Computed values

orthorhombic In3GaN2As2 (Pmm2, #25) was studied in HSE06 (remark: doubtful: it includes the strain energy of another functional's geometry), where its energy of formation equals 0.03 eV/atom.
cubic MoPt12 (Im-3, #204) was studied in PBEsol, where its energy of formation equals -0.04 eV/atom.
Within r²SCAN+SOC, Ta3VC2P2 (P-3m1) (remark: doubtful: it includes the strain energy of another functional's geometry) is found to have an energy of formation of -0.83 eV/atom.
Hf3Ta2Se9Te (P3m1) was studied in r²SCAN+rVV10, where its energy of formation equals -1.22 eV/atom.
trigonal ordered GaAs0.375Sb0.625 (P3m1, #156) was studied in LDA (remark: doubtful: it includes the strain energy of another functional's geometry), where its energy of formation equals -0.16 eV/atom.
MoSn3S4Se4 (Pm) was studied in vdW-DF-cx (remark: doubtful: it includes the strain energy of another functional's geometry), where its energy of formation equals -0.49 eV/atom.
Within PBEsol, Y4Pb5Ge (C2/m) is found to have an energy of formation of -0.48 eV/atom.
Within TM, Ruddlesden-Popper K3Zn2F7 (remark: doubtful: it includes the strain energy of another functional's geometry) is found to have an energy of formation of -2.68 eV/atom.
Ag3Cu2NiSn2 (R3m) was studied in SevenNet-l3i5 (machine-learned potential), where its energy of formation equals 0.03 eV/atom.
Zr2MgN (Cmcm) was studied in HSE06, where its energy of formation equals -0.95 eV/atom.
beta-PbO2 (P42/mnm) was studied in MACE-MPA-0 (machine-learned potential), where its energy of formation equals -1.00 eV/atom. When PbO2 (P42/mnm) is measured, the formation enthalpy is -277.4 kJ/mol, or -0.9584 eV/atom (tetragonal, 298 K).
cubic TaAl (Pm-3m, #221) was studied in MS2, where its energy of formation equals 0.10 eV/atom. Experimentally, TaAl (phase not stated) has a formation enthalpy of -19.2 kcal/mol (298 K).
Within r²SCAN+rVV10, orthorhombic ZrSPo (Pnma, #62) is found to have an energy of formation of -1.32 eV/atom.
Within r²SCAN+D3(BJ), trigonal W3TaS2Se4Te2 (P3m1, #156) (P3m1 ordered phase, 8% dissimilar pairs) is found to have an energy of formation of -0.61 eV/atom.
Within r²SCAN+D3(BJ), C2H6Cl2SSe (P21) is found to have an energy of formation of -0.30 eV/atom.
hexagonal HoTeH (P-6m2, #187) was studied in BEEF-vdW (remark: not the ground state), where its energy of formation equals -0.93 eV/atom.
Within r2SCAN, tetragonal MgPb4S3Se2 (I4/mmm, #139) is found to have an energy of formation of -0.82 eV/atom.
monoclinic TaMo2S3Se3 (Cm, #8) was studied in N12 (remark: doubtful: it includes the strain energy of another functional's geometry), where its energy of formation equals -0.82 eV/atom.
Within PBEsol, cubic RhCoHgAl (F-43m, #216) is found to have an energy of formation of -0.14 eV/atom.
rhombohedral ordered Cd0.4Hg0.6Te (R3m, #160) was studied in vdW-DF (remark: doubtful: it includes the strain energy of another functional's geometry), where its energy of formation equals -0.26 eV/atom.
Within MACE-MPA-0 (machine-learned potential), orthorhombic Ge3Se4 (Pbam, #55) is found to have an energy of formation of -0.20 eV/atom.
orthorhombic MoZn2 (Cmcm, #63) was studied in PET-OMat-S (machine-learned potential), where its energy of formation equals 0.13 eV/atom.
Within MS1, tetragonal Ti4Ni5Ga (P4/mmm, #123) is found to have an energy of formation of -0.41 eV/atom.
Within MS-B86bl, YbMn2Pb2 (I4/mmm) (remark: not the ground state; doubtful: it relaxed to a cell whose proportions differ from the given one's by over 8%) is found to have an energy of formation of -0.04 eV/atom.